Compound & Case & Theory & Remark & Result \\
\hline
amorphous HfO2 with 6.7 F per nm² & reaction F* + HfCl4 → Cl* + HfFCl3 at a full inhibitor layer of aniline (bound by aniline → aniline*; 3.3 per nm²), 1.19 nm² cell, gas at 10 Pa & transition-state theory on ωB97M-V//r²SCAN+rVV10 & not checked against measurements; from a constrained structure, not a true saddle; one patch of a glass that a learned potential made; the slab has a lower form; the top may be a constrained point on the way into the layer; with estimated vibrations & lg(k_rev/s⁻¹), T = 250 °C 7.5; log10 of the reactive sticking coefficient at 250 °C -4.0 \\
bare TiN(100) slab & reaction [C6H6N]* + Si2Cl6 → Cl* + [C6H6N]Si(SiCl3)Cl2 at a full inhibitor layer of aniline (bound by aniline → C6H6N* + ½ H2; 4.5 per nm²), at a gas pressure of 10 Pa, in a 1.78 nm² simulation cell & transition-state theory on optB88-vdW//r²SCAN+rVV10 & not checked against measurements; a higher saddle may lie on the way; its electronic state is in doubt; with estimated vibrations & Arrhenius activation energy of the reaction from the adsorbed state at 400 °C 2.61 eV; log10 of the first-order rate constant for reaction of the adsorbed species, in s⁻¹, at 400 °C -7.8 \\
W(110) (clean surface) & tricarbonyl(cycloheptatriene)molybdenum adsorbed on a full inhibitor layer of butanethiol (bound by BuSH → C4H9S* + ½ H2; 6.1 per nm²), at a gas pressure of 10 Pa, in a 1.48 nm² simulation cell & transition-state theory on r²SCAN+rVV10 & not checked against measurements; its electronic state is in doubt; with estimated vibrations & log10 of the equilibrium site occupancy (fraction of sites) by the intact molecule at 250 °C, neglecting reactions -10.5 \\
amorphous SiO₂ with 4.1×10¹⁴ OH/cm² & reaction [C6H6O3P]* + Ru(tmm)(CO)3 → [C6H6O3P]Ru(tmm)(CO)2* + CO (Ru(tmm)(CO)3 = tricarbonyl(trimethylenemethane)ruthenium) at a full inhibitor layer of phenylphosphonic acid (bound by PhPO3H2 + OH* → PC6H6O3* + H2O; 3.4 per nm²), less one molecule per cell,, at a gas pressure of 10 Pa, in a 1.45 nm² simulation cell & transition-state theory on rev-vdW-DF2//r²SCAN+rVV10 & not checked against measurements; an unconfirmed saddle; one patch of a glass that a learned potential made; the slab has a lower form; with estimated vibrations & Arrhenius activation energy of the reaction from the adsorbed state at 250 °C 1.74 eV; log10 of the first-order rate constant for reaction of the adsorbed species, in s⁻¹, at 250 °C -3.6; lg(k_rev/s⁻¹), T = 250 °C 9.4; log10 of the reactive sticking coefficient at 250 °C -15.1 \\